DFT results

[r²SCAN] MgBCH (Pmn21), carriers: holes, per-atom: 0.05: Tc (anisotropic, r2SCAN, 0.05 holes/atom) = 34.2 K, r2SCAN electron-phonon coupling constant λ at a doping of 0.05 holes per atom = 0.68, r2SCAN logarithmically averaged phonon energy ħω_log at a doping of 0.05 holes per atom = 65.7 meV